| Formula | Symmetry | System | Theory | Remark | Result | expt. |
|---|---|---|---|---|---|---|
| rhombohedral CoCu3Al3 | R3m, no. 160 | -1.2% isotropic strain within the (0001) plane | DFT (PBEsol) | - | density of states within about 0.2 eV of the Fermi energy 0.500 states/eV per atom; spin polarization near the Fermi level -8.55 %; maximum local spin moment 0.517 μB; ΔE vs. the undeformed cell 3.309 meV per atom; average in-plane normal stress (+ tensile, − compressive) -3.438 GPa | - |
| A15 Nb3Ga | - | - | DFT (LDA) | - | density of states within about 0.2 eV of the Fermi energy 1.561 states/eV per atom | - |
| tetragonal SrTi2ZrO6 | P4/mmm, no. 123 | - | DFT (PBEsol) | - | density of states within about 0.2 eV of the Fermi energy 0.482 states/eV per atom | - |
| α-tin monoxide | P4/nmm, no. 129 | -3% isotropic strain within the (001) plane | PBE+D3(BJ) | - | density of states within about 0.2 eV of the Fermi energy 0.074 states/eV per atom; ΔE vs. the undeformed cell 17.69 meV per atom; average in-plane normal stress (+ tensile, − compressive) -5.412 GPa | - |
| Ti2CuZnSi4 | P-4m2 | +3.6% biaxial strain in the (110) plane | DFT (PBEsol) | - | density of states within about 0.2 eV of the Fermi energy 0.205 states/eV per atom; ΔE vs. the undeformed cell 31.53 meV per atom; average in-plane normal stress (+ tensile, − compressive) 9.680 GPa | - |
| trigonal Mo2TaN3 | P-3m1, no. 164 | at 1.5 GPa | DFT (PBE) | - | density of states within about 0.2 eV of the Fermi energy 0.515 states/eV per atom | - |
| orthorhombic TiMoAl4 | Amm2, no. 38 | -2% isotropic strain within the (010) plane | DFT (PBEsol) | - | density of states within about 0.2 eV of the Fermi energy 0.670 states/eV per atom; ΔE vs. the undeformed cell 7.538 meV per atom; average in-plane normal stress (+ tensile, − compressive) -3.612 GPa | - |
| orthorhombic PdNi5Sn2 | Pmm2, no. 25 | - | DFT (PBE) | - | density of states within about 0.2 eV of the Fermi energy 0.648 states/eV per atom | - |
| CdSbBiS | P4/nmm | at 3 GPa | DFT (LDA) | - | density of states within about 0.2 eV of the Fermi energy 0.183 states/eV per atom | - |
| trigonal palladium ditelluride (PdTe2) | P-3m1, no. 164 | -3% isotropic strain within the (0001) plane | WC | - | density of states within about 0.2 eV of the Fermi energy 0.491 states/eV per atom | - |
| Ru2PtNi | P2/m | at 12 GPa | DFT (PBE) | - | density of states within about 0.2 eV of the Fermi energy 1.461 states/eV per atom; average v_F 3.142 10⁵ m/s | - |
| trigonal GaBNP | P3m1, no. 156 | - | rev-vdW-DF2 | - | density of states within about 0.2 eV of the Fermi energy 0.232 states/eV per atom | - |
| trigonal SnPt2Te6 | P-3m1, no. 164 | -1.6% uniaxial strain parallel to [0001] | PBE+D3(BJ) | - | density of states within about 0.2 eV of the Fermi energy 0.445 states/eV per atom; ΔE vs. the undeformed cell 0.998 meV per atom; uniaxial stress (tension positive) -0.890 GPa | - |
| SnGe7 | Cm | at 1 GPa | GFN1-xTB (tight binding) | - | density of states within about 0.2 eV of the Fermi energy 0.026 states/eV per atom | - |
| trigonal TiMo3CN3 | P3m1, no. 156 | - | LAK | - | density of states within about 0.2 eV of the Fermi energy 0.564 states/eV per atom | - |
| rhombohedral PbSiSb2 | R3m, no. 160 | - | rev-vdW-DF2 | - | density of states within about 0.2 eV of the Fermi energy 0.299 states/eV per atom; average v_F 5.112 10⁵ m/s | - |
| Ge2SbGaTe5 | P3m1 | -4.5% biaxial strain in the (0001) plane | DFT (PBE) | doubtful | density of states within about 0.2 eV of the Fermi energy 0.384 states/eV per atom | - |
| trigonal InGaSbCl | P3m1, no. 156 | at 1 GPa | vdW-DF-C09 | - | density of states within about 0.2 eV of the Fermi energy 0.328 states/eV per atom | - |
| cubic ordered In0.5Al0.5 | Pm-3m, no. 221 | - | SCAN | - | density of states within about 0.2 eV of the Fermi energy 0.430 states/eV per atom | - |
| bcc gold | - | - | PBE+D3 | doubtful | density of states within about 0.2 eV of the Fermi energy 0.284 states/eV per atom; average v_F 14.06 10⁵ m/s | - |
| trigonal ditantalum nitride (Ta2N) | P-3m1, no. 164 | - | DFT (PBE) | - | density of states within about 0.2 eV of the Fermi energy 0.388 states/eV per atom; average v_F 6.488 10⁵ m/s | - |
| hexagonal ErNb | P-6m2, no. 187 | - | r2SCAN+D3(BJ) | - | density of states within about 0.2 eV of the Fermi energy 2.928 states/eV per atom; average v_F 1.422 10⁵ m/s; spin polarization near the Fermi level -67.24 %; maximum local spin moment 2.766 μB | - |
| rock-salt titanium nitride | - | - | DFT (r2SCAN) | - | density of states within about 0.2 eV of the Fermi energy 0.414 states/eV per atom; average v_F 7.203 10⁵ m/s | - |
| cubic manganese nickel nitride (Mn3NiN) | Pm-3m, no. 221 | +0.75% uniaxial strain parallel to [001] | DFT (PBEsol) | doubtful | density of states within about 0.2 eV of the Fermi energy 1.015 states/eV per atom | - |
| Mn2CoNi | P2/m | +2.4% biaxial strain in the (001) plane | DFT (r2SCAN) | - | density of states within about 0.2 eV of the Fermi energy 1.661 states/eV per atom; average v_F 2.491 10⁵ m/s | - |
| orthorhombic MoGeSi | Cmcm, no. 63 | +3.38% [100]/[010] shear strain | DFT (PBE) | - | density of states within about 0.2 eV of the Fermi energy 0.143 states/eV per atom; ΔE vs. the undeformed cell 8.442 meV per atom; shear stress component 5.490 GPa | - |
| monoclinic GeSi3C3Sn | Cm, no. 8 | +1% isotropic strain within the (100) plane | DFT (r2SCAN) | - | density of states within about 0.2 eV of the Fermi energy 0.074 states/eV per atom; ΔE vs. the undeformed cell 3.068 meV per atom; average in-plane normal stress (+ tensile, − compressive) 3.602 GPa | - |
| orthorhombic Ti2HfCN2 | Imm2, no. 44 | +1% strain along [100], no Poisson relaxation | DFT (PBEsol) | - | density of states within about 0.2 eV of the Fermi energy 0.365 states/eV per atom; ΔE vs. the undeformed cell 1.585 meV per atom; uniaxial stress (tension positive) 5.105 GPa | - |
| tetragonal tantalum trialuminide (TaAl3) | P4/mmm, no. 123 | - | WC | - | density of states within about 0.2 eV of the Fermi energy 0.413 states/eV per atom; average v_F 5.903 10⁵ m/s | - |
| B2 ScRu | Pm-3m | - | RPBE | - | density of states within about 0.2 eV of the Fermi energy 0.994 states/eV per atom; average v_F 4.842 10⁵ m/s; Hill shear modulus 51.25 GPa; E_Hill 136.2 GPa; second-order elastic constant C11 225.9 GPa; second-order elastic constant C12 85.19 GPa | Young's modulus = 155 GPa (B2) |
| monoclinic ordered NbAs0.25P0.75 | C2, no. 5 | -2.4% uniaxial strain parallel to [010] | DFT (PBE) | doubtful | density of states within about 0.2 eV of the Fermi energy 0.120 states/eV per atom | - |
| Ti2S3Se | P3m1 | - | PBE+rVV10L | doubtful | density of states within about 0.2 eV of the Fermi energy 0.270 states/eV per atom | - |